DFT results

According to DD-PBE0 + transition-state theory with r2SCAN prefactors, O-site vacancy in 3:1 In:Ga amorphous oxide (cation atomic ratio) (sample #6, 180 atoms) (remark: a learned potential made the glass; not checked against measurements; corrected for the glass's own relaxation) has a log10 of the Arrhenius prefactor of the diffusivity in cm²/s for charge +2 between 100 and 400 °C of -1.1.